[r2SCAN+rVV10 shifted to the HSE06 gap] Gd2SiBr2 [P-3m1]: refractive index at 589 nm (across c) = 1.71, refractive index at 589 nm (along c) = 3.31
[DFT-r2SCAN] AuZn2 [I4/mmm]: unscreened plasma energy of free electrons = 8.67 eV, least unscreened plasma energy over polarisations = 8.45 eV, lowest plasmon = 11.81 eV, plasmonic quality −ε1/ε2 at 633 nm = 2.1, sunlight absorbed by an opaque piece = 21 %, daylight through a 10 nm film = 34 %
[DFT-r2SCAN] Y2Au4Zn3 [Cmce]: states at the Fermi level per eV per atom of its element (Y 4d) = 1.02, states at the Fermi level per eV per atom of its element (Au 5d) = 0.075, states at the Fermi level per eV per atom of its element (Zn 3d) = 0.010
[DFT-r2SCAN] Pt2AuIn4 [R-3m]: electrons per atom (filled shells, In 5p) = 1.9, band centre from the Fermi level (filled shells, In 5p) = -3.58 eV